Computed values

Q: What does r²SCAN+rVV10 give for an antiparallel bilayer of InSe with its upper layer shifted 5/6 of the cell's long diagonal from AbbA AccA stacking (sites lettered from the bottom, anions in capitals, AbbA BaaB is at 1/3) (remark: not checked against measurements)?
A: The energy relative to AbbA BaaB stacking is 55.01 meV per unit cell and the interlayer separation measured between the facing planes of atoms is 3.565 Å.

Task: estimate the DFT (LDA) result for an antiparallel bilayer of GaS in AbbA AccA stacking (site order: bottom to top, uppercase = anion) (remark: not checked against measurements).
Answer: energy relative to AbbA BaaB stacking 51.24 meV per unit cell and interlayer separation measured between the facing planes of atoms 3.705 Å